PET-OMat-S (machine-learned potential) gives HfTiN (hafnium titanium nitride) (space group Cmmm, orthorhombic) a K0 of 194 GPa.

PET-OMAD-S (machine-learned potential) gives Al₄GaAsSb₄ (space group Cm, monoclinic) a K0 of 53 GPa.

PET-OMAD-S (machine-learned potential) predicts that LiAgTa₂Te₆ (lithium silver tantalum telluride) (space group C2/m, monoclinic) has a K0 of 53 GPa.

DFT (PBE) gives zinc-blende CdTe (space group F-43m) a K0 of 35 GPa. Measurements on it find a bulk modulus of 42 GPa (zincblende).